Compound, Symmetry, Case, measured, Method, Remark, Static dielectric constant
t-zirconia, -, +4.5% shear strain between [100] and [001], "unstrained ZrO2 (tetragonal, P42/nmc): static permittivity = 26 (ceramic, 298 K, at 100 kHz)", DFT-PBEsol, -, 44
Mg4ZnS2Se3, Imm2, -1.5% biaxial strain in the (001) plane, -, DFT-r2SCAN, -, 7
RbInSbH, P3m1, -, -, DFT-PBEsol, doubtful, 13
ordered Sc0.8In0.2N, I4/m, -, -, DFT-PBEsol, -, 43